Calculated properties

crystal, symmetry, system, theory, remark, binding energy E_b (positive values indicate an attractive interaction) [eV]
molybdenum, #229, "complex of off-centre F_Mo with one H interstitial, pair at 2.33 Å in a cell of 108 lattice sites, bridged by 2 host atoms, 5 Mo in the first shell of F, 4 in that of H", PBEsol on rescaled r²SCAN geometries, "not checked against measurements; may include binding to the vacancy beside F; the interaction reaches far, so further shells and periodic images may matter", 0.262